DFT results

## monoclinic InGaZnO<sub>4</sub> in No. 10, (V<sub>Ga</sub>–H<sub>i</sub>) defect complex, Ga and Zn ordered in rows, charge -1, spin 1/2, about C1 symmetry, nucleus: In with 6 O at 2.12 to 2.26 Å, 4.76 Å from the atom with the most spin
DD-PBE0 on HSE06 geometries results
remark: this charge is never the stable one
indium-115 quadrupole coupling constant eQV_zz/h: 185 MHz
∫(ρ↑ − ρ↓) dV over the atom's Voronoi cell: 0.000 electrons

## bixbyite In<sub>2</sub>O<sub>3</sub>, (F<sub>O</sub>–Mg<sub>In</sub>) defect complex, charge +1, spin 1/2, on the In site with 6 O at a mean 2.18 Å, about C1 symmetry, nucleus: In with 6 O at 2.13 to 2.30 Å, 4.83 Å from the atom with the most spin
DFT-HSE06 results
indium-115 quadrupole coupling constant eQV_zz/h: -99.4 MHz
EFG asymmetry parameter η: 0.88
∫(ρ↑ − ρ↓) dV over the atom's Voronoi cell: 0.000 electrons
PAW-sphere s spin population of the atom: -0.002 electrons
N<sub>d</sub>↑ − N<sub>d</sub>↓ in the atom's PAW sphere: 0.002 electrons